First-principles data

K2H6CoP2O8 (C2/m, No. 12), neutral vacancy on the H sublattice (next to 1 O), 38-atom cell
functional: HSE
calculated energy of the lowest unoccupied state relative to the highest occupied state: 2.267 eV
total magnetization of the cell: 7 μB
maximum local spin moment: 3.158 μB

Ni3Al2 (Fdd2, No. 43)
functional: BEEF-vdW
electronic DOS in a window of about ±0.4 eV centered on the Fermi energy: 0.609 states/eV per atom

Nb2CN (P-6m2), neutral N vacancy (site 1 of 2), 48-atom cell
functional: r2SCAN+SOC
electronic DOS in a window of about ±0.4 eV centered on the Fermi energy: 0.455 states/eV per atom

Cs2NiBr5 (I4mm), (100) surface, 18.8 Å film
functional: vdW-DF-C09
calculated energy band gap: 0.3 eV

BaMnRuP2 (I-4m2), (100) surface, 5.8 Å film
functional: GGA-PBEsol
total magnetic moment per atom: 0.5 μB/atom

Fr2PdSe2 (Immm), P substituting for Se, 1 in 14
functional: r²SCAN
substitutional energy: 1.6 eV

rock-salt CaO (Fm-3m), Ge substituting for O, 12.5% Ge
functional: r²SCAN
calculated width of the largest electronic gap close to EF: 0.899 eV
calculated energy of the lowest unoccupied state relative to the highest occupied state: 0.000 eV
experiment: undoped CaO (NaCl type, Fm-3m): band gap 7.0 eV (approximate value)

NiCuAl2 (Cm, No. 8), neutral Ni antisite on the Al site (next to 9 Al and 3 Ni), 36-atom cell, from the pure elements
functional: DFT-LDA
remark: doubtful: it includes the strain energy of another functional's geometry
E_f: -0.3 eV

In2Al2NP3 (11-20) surface (P3m1, No. 156), 9.6 Å film
functional: DFT-LDA
electron affinity χ: 4.7 eV

Hf3Te2 (I4/mmm, No. 139), free-standing 2D crystal, 3 layers
functional: HSE06+D3(BJ)
E_vac − EF: 4.0 eV

WRu3CoSi5 (P4mm, No. 99), Fe atom occupying a Ru lattice site (next to 1 Co, 4 Ru, 8 Si and 1 W), 1 in 12
functional: r2SCAN+SOC
electronic DOS in a window of about ±0.4 eV centered on the Fermi energy: 0.446 states/eV per atom

cobalt pyrophosphate (P21/c, No. 14), neutral vacancy on the O sublattice (site 3 of 4), 44-atom cell
functional: r2SCAN+rVV10
remark: not the ground state
total magnetization of the cell: 24 μB
maximum local spin moment: 2.676 μB